First-principles data

monoclinic gallium(III) oxide, Cl–Mg complex (Cl_{O}–Mg_{Ga}), charge +1, spin 1/2, on the O site with 3 Ga at a mean 1.91 Å and the Ga site with 6 O at a mean 2.00 Å, about C1 symmetry, nucleus: Ga with 6 O at 1.93 to 2.09 Å, 2.09 Å from the atom with the most spin | r²SCAN on HSE06 geometries | quadrupole coupling eQVzz/h of ⁶⁹Ga: 14.8 MHz | net spin on the atom (in its Voronoi cell): -0.007 electrons
wurtzite GaN (space group P63mc), As on N's site next to Mn on Ga's site, charge +1, spin 3/2, about Cs symmetry, nucleus: Ga with 4 N at 1.94 to 1.98 Å, 3.29 Å from the atom with the most spin, mean of 2 alike | HSE06 hybrid DFT | quadrupole coupling eQVzz/h of ⁶⁹Ga: 9.54 MHz | field-gradient asymmetry η: 0.69 | net spin on the atom (in its Voronoi cell): 0.010 electrons | net s spin on the atom (in its PAW sphere): 0.005 electrons | net p spin on the atom (in its PAW sphere): 0.007 electrons